- B-substituted wurtzite AlN (16.7% cation-site substitution), (0001)-oriented film at -3% biaxial strain, single Al<sub>40</sub>B<sub>8</sub>N<sub>48</sub> special quasirandom structure: DFT-LDA (remark: the same calculation in r2SCAN+rVV10 missed its lab check) optical permittivity perpendicular to c 4.53, optical permittivity along c 4.86
- La-substituted wurtzite AlN (8.33% cation-site substitution), (0001)-oriented film at +2% biaxial strain, single Al<sub>44</sub>La<sub>4</sub>N<sub>48</sub> special quasirandom structure: GGA-PBEsol (remark: the same calculation in r2SCAN+rVV10 missed its lab check) optical permittivity perpendicular to c 5.15, optical permittivity along c 5.29
- Sc-substituted wurtzite GaN (41.7% cation-site substitution), (0001)-oriented film at +1% biaxial strain, single Ga<sub>28</sub>Sc<sub>20</sub>N<sub>48</sub> special quasirandom structure: GGA-PBEsol (remark: the same calculation in r2SCAN+rVV10 missed its lab check) optical permittivity perpendicular to c 6.37, optical permittivity along c 6.63
- Lu-substituted wurtzite AlN (16.7% cation-site substitution), (0001)-oriented film at 0% biaxial strain, single Al<sub>40</sub>Lu<sub>8</sub>N<sub>48</sub> special quasirandom structure: r²SCAN (remark: the same calculation in r2SCAN+rVV10 missed its lab check) optical permittivity perpendicular to c 4.61, optical permittivity along c 4.79
- Lu-substituted wurtzite Al<sub>0.83</sub>Sc<sub>0.17</sub>N (8.33% cation-site substitution), unstressed, disorder represented by a single Al<sub>36</sub>Sc<sub>8</sub>Lu<sub>4</sub>N<sub>48</sub> quasirandom cell: r²SCAN (remark: the same calculation in r2SCAN+rVV10 missed its lab check) optical permittivity perpendicular to c 4.79, optical permittivity along c 5.00
- Zn/Si co-substituted wurtzite AlN with cation-site fractions of 16.7% Zn and 16.7% Si, (0001)-oriented film at 0% biaxial strain, single Al<sub>32</sub>Zn<sub>8</sub>Si<sub>8</sub>N<sub>48</sub> special quasirandom structure: r²SCAN+rVV10 (remark: this method missed its lab check) optical permittivity perpendicular to c 4.47, optical permittivity along c 4.66
- Mg/Ti co-substituted wurtzite Al<sub>0.67</sub>Sc<sub>0.33</sub>N with cation-site fractions of 8.33% Mg and 8.33% Ti, unstressed, disorder represented by a single Al<sub>24</sub>Sc<sub>16</sub>Ti<sub>4</sub>Mg<sub>4</sub>N<sub>48</sub> quasirandom cell: HSE (remark: the same calculation in r2SCAN+rVV10 missed its lab check) optical permittivity perpendicular to c 5.01, optical permittivity along c 5.34
- Gd-substituted wurtzite Al<sub>0.83</sub>Sc<sub>0.17</sub>N (2.08% cation-site substitution), unstressed, disorder represented by a single Al<sub>39</sub>Sc<sub>8</sub>GdN<sub>48</sub> quasirandom cell: HSE (remark: the same calculation in r2SCAN+rVV10 missed its lab check) optical permittivity perpendicular to c 4.52, optical permittivity along c 4.69
- Ca/Hf co-substituted wurtzite GaN with cation-site fractions of 16.7% Ca and 16.7% Hf, unstressed, disorder represented by a single Ga<sub>32</sub>Ca<sub>8</sub>Hf<sub>8</sub>N<sub>48</sub> quasirandom cell: r²SCAN (remark: the same calculation in r2SCAN+rVV10 missed its lab check) optical permittivity perpendicular to c 5.76, optical permittivity along c 5.88
- Be-substituted wurtzite Zn<sub>0.67</sub>Mg<sub>0.33</sub>O (16.7% cation-site substitution), unstressed, disorder represented by a single Zn<sub>24</sub>Mg<sub>16</sub>Be<sub>8</sub>O<sub>48</sub> quasirandom cell: GGA-PBEsol (remark: the same calculation in r2SCAN+rVV10 missed its lab check) optical permittivity perpendicular to c 3.81, optical permittivity along c 3.90
- Li/P co-substituted wurtzite AlN with cation-site fractions of 4.17% Li and 4.17% P, unstressed, disorder represented by a single Al<sub>44</sub>Li<sub>2</sub>P<sub>2</sub>N<sub>48</sub> quasirandom cell: r²SCAN+rVV10 (remark: this method missed its lab check) optical permittivity perpendicular to c 4.22, optical permittivity along c 4.41
- wurtzite GaN with Zn on 25% of the cation sites and W on 8.33% of the cation sites, stress-free, one quasi-random Ga32Zn12W4N48 cell: r²SCAN+rVV10 (remark: this method missed its lab check; the gap is narrow, which makes responses unsure) optical permittivity perpendicular to c 6.56, optical permittivity along c 6.70
- scandium-doped wurtzite AlN, 41.7% of cation sites, column-ordered along the c direction, relaxed lattice, Al<sub>28</sub>Sc<sub>20</sub>N<sub>48</sub> simulation cell: r²SCAN (remark: the same calculation in r2SCAN+rVV10 missed its lab check) optical permittivity perpendicular to c 5.15, optical permittivity along c 5.38
- wurtzite GaN with Mg on 4.17% of the cation sites and Sn on 4.17% of the cation sites, stress-free, one quasi-random Ga44Mg2Sn2N48 cell: DFT-LDA (remark: the same calculation in r2SCAN+rVV10 missed its lab check) optical permittivity perpendicular to c 5.74, optical permittivity along c 5.92
- Er-substituted wurtzite GaN (25% cation-site substitution), unstressed, disorder represented by a single Ga<sub>36</sub>Er<sub>12</sub>N<sub>48</sub> quasirandom cell: r²SCAN+rVV10 (remark: this method missed its lab check) optical permittivity perpendicular to c 5.85, optical permittivity along c 5.94
- Be/Sn co-substituted wurtzite AlN with cation-site fractions of 4.17% Be and 4.17% Sn, unstressed, disorder represented by a single Al<sub>44</sub>Be<sub>2</sub>Sn<sub>2</sub>N<sub>48</sub> quasirandom cell: HSE (remark: the same calculation in r2SCAN+rVV10 missed its lab check) optical permittivity perpendicular to c 4.24, optical permittivity along c 4.43
- Y-substituted wurtzite Al<sub>0.67</sub>Sc<sub>0.33</sub>N (8.33% cation-site substitution), (0001)-oriented film at 0% biaxial strain, single Al<sub>28</sub>Sc<sub>16</sub>Y<sub>4</sub>N<sub>48</sub> special quasirandom structure: DFT-LDA (remark: the same calculation in r2SCAN+rVV10 missed its lab check) optical permittivity perpendicular to c 5.66, optical permittivity along c 5.90
- Sc-substituted wurtzite GaN (33.3% of all cation sites) with substitution limited to every second c-plane cation layer, relaxed lattice, Ga<sub>32</sub>Sc<sub>16</sub>N<sub>48</sub> simulation cell: DFT-LDA (remark: the same calculation in r2SCAN+rVV10 missed its lab check) optical permittivity perpendicular to c 6.28, optical permittivity along c 6.28
- wurtzite Al0.75Sc0.25N with P on 4.17% of the anion sites, stress-free, one quasi-random Al36Sc12P2N46 cell: GGA-PBEsol (remark: the same calculation in r2SCAN+rVV10 missed its lab check) optical permittivity perpendicular to c 5.49, optical permittivity along c 5.82
- Gd-substituted wurtzite AlN (8.33% cation-site substitution), (0001)-oriented film at +2% biaxial strain, single Al<sub>44</sub>Gd<sub>4</sub>N<sub>48</sub> special quasirandom structure: GGA-PBEsol (remark: the same calculation in r2SCAN+rVV10 missed its lab check) optical permittivity perpendicular to c 4.97, optical permittivity along c 5.15
- Sc-substituted wurtzite GaN (50% cation-site substitution), (0001)-oriented film at +3% biaxial strain, single Ga<sub>24</sub>Sc<sub>24</sub>N<sub>48</sub> special quasirandom structure: r²SCAN+rVV10 (remark: this method missed its lab check) optical permittivity perpendicular to c 6.10, optical permittivity along c 6.41
- In-substituted wurtzite Ga<sub>0.75</sub>Sc<sub>0.25</sub>N (16.7% cation-site substitution), unstressed, disorder represented by a single Ga<sub>28</sub>Sc<sub>12</sub>In<sub>8</sub>N<sub>48</sub> quasirandom cell: GGA-PBEsol (remark: the same calculation in r2SCAN+rVV10 missed its lab check) optical permittivity perpendicular to c 6.41, optical permittivity along c 6.65
- wurtzite AlN with In on 16.7% of the cation sites, (0001) film at +1% biaxial strain, one quasi-random Al40In8N48 cell: DFT-LDA (remark: the same calculation in r2SCAN+rVV10 missed its lab check) optical permittivity perpendicular to c 4.91, optical permittivity along c 5.11
- Mg-substituted wurtzite ZnO (16.7% cation-site substitution), (0001)-oriented film at -1% biaxial strain, single Zn<sub>40</sub>Mg<sub>8</sub>O<sub>48</sub> special quasirandom structure: r²SCAN (remark: the same calculation in r2SCAN+rVV10 missed its lab check) optical permittivity perpendicular to c 3.92, optical permittivity along c 4.02